Calculations on Ge substituting for Al (site 1 of 3) in InGa4Al3Se8 (P3m1) (1 in 12) with PET-OMat-S+D3(BJ) (machine-learned potential) yield a substitution energy of 1.5 eV.

Calculations on SrAl2Ge2 (Fmmm, No. 69) with optB88-vdW (remark: doubtful: it relaxed to a cell whose proportions differ from the given one's by over 8%) yield a theoretical energy band gap of 0.0 eV.

Calculations on the LaCrAs2(11-20) surface (R-3m, No. 166) (6.0 Å thick film) with r²SCAN+rVV10 yield a DOS within ~0.2 eV of EF of 0.508 states/eV per atom, a spin polarization near the Fermi level of 55.84 % and a maximum site-projected spin moment of 3.496 μB.

Calculations on Ru substituting for Bi in Bi2Al4O9 (Pbam) (1 in 4) with SCAN+rVV10 yield a cell spin magnetic moment of 1 μB and a maximum site-projected spin moment of 0.776 μB.

Calculations on the (100) surface of Pu2Pd2In (P4/mbm) (11.1 Å film) with PBEsol (remark: not the ground state) yield an average nearest-neighbor distance of 2.814 Å, a film thickness (nucleus to nucleus) of 9.800 Å and a minimum interatomic distance of 2.763 Å.

With r2SCAN, we obtain for the Rb2Te5(001) surface (C2/m, No. 12) (5.1 Å thick film) an electron affinity χ of 2.5 eV.

Calculations on In5PAs3Sb (Imm2) with HSEsol (remark: doubtful: the gap is so narrow that the bands may be inverted) yield a harmonic mean of the directional hole effective masses of 0.045 m_e.

With r²SCAN+D3(BJ)-ATM, we obtain for a freestanding sheet of GaBNP (C2/m, No. 12) (1 layer thick) a formation energy of -0.3 eV/atom.

With HSE06, we obtain for Ga4AlBN4BiSb (Cm) a theoretical energy band gap of 0.0 eV.

Calculations on the ordered Mg0.5Zn0.5O(100) surface (Pna2_1, No. 33) (14.1 Å thick film) with r2SCAN yield a surface energy of 1.3 J m-2.

Calculations on a slab cut parallel to the (10-10) plane of LaNi2Ga (thickness t ≈ 11 Å (ordered-cell indices), Lu substitution at the outermost La sites) with HSE06 yield a workfunction of 3.8 eV.

With r²SCAN+SOC, we obtain for Ti substituting for Zr (site 1 of 2) in Zr3Ta4C7 (C2/m) (1 in 9) (remark: doubtful: it includes the strain energy of another functional's geometry) a substitution energy of 0.3 eV.

Calculations on Rh3PtTe8 (C2/m) with r2SCAN yield a DOS within ~0.4 eV of EF of 0.428 states/eV per atom.

With PBEsol+DMFT, we obtain for MoCu5 (P2/m) a largest lasting magnetic moment of any d shell in the paramagnetic regime of 0.412 μB, a maximum equal-time d-shell moment of 1.863 μB and a quasi-particle mass in units of the bare band mass of 1.227.

With LDA, we obtain for the (010) surface of Ge2STe (P21/m) (4.0 Å film) (remark: doubtful: it includes the strain energy of another functional's geometry) a surface energy of 0.3 J m-2.

Calculations on Ti2Ta5 (I4/mmm, No. 139) with PBEsol yield a C33 of 211.7 GPa, a C44 of 56.69 GPa, a Poisson's ratio (Voigt–Reuss–Hill average) of 0.361, a longitudinal wave speed cL in a polycrystal of 4.201 km s⁻¹, a vt (polycrystal) of 1.960 km s⁻¹ and a θD from the mean sound velocity of 253.9 K.